First-principles data

[r2SCAN] interstitial H near a-SiO₂ on a-InGaZnO₄, model 2, 1.5 Å into the amorphous SiO2 from interface 1, bonded to 1 O at charge +1, bonded to 1 O at charge -1 (remark: one site in one model; one charge is only metastable; includes a wider rearrangement of the stack; the H stays a proton, with its electrons on the stack's own atoms; its depth differs with its charge; the same calculation in HSE06 missed its lab check): ε(+1/-1) − E_VBM, a-InGaZnO₄ = 2.51 eV
[HISS] O_i point defect near the interface of a-HfO₂ on a-InGaZnO₄, 1.4 Å into the amorphous InGaZnO4 from interface 1, bonded to 1 O at charge +2, bonded to 1 Ga + 3 Zn at charge -2 (remark: one site in one model; a metastable level in HSE06; includes a wider rearrangement of the stack; the defect moves or rebonds away from this site; not converged with the cell's size; the same calculation in HSE06 missed its lab check): ε(+2/+1) − E_VBM, a-InGaZnO₄ = 2.47 eV
[r2SCAN] an O vacancy with added N near the interface of amorphous Al2O3 on amorphous InGaZnO4, 0.6 Å into the amorphous Al2O3 from interface 1 (remark: one site in one model; a metastable level in HSE06; the glass itself may hold the carrier; includes a wider rearrangement of the stack; its depth differs with its charge; the same calculation in HSE06 missed its lab check): ε(+2/+1) − E_VBM, a-InGaZnO₄ = 1.01 eV, ε(+1/0) − E_VBM, a-InGaZnO₄ = 0.68 eV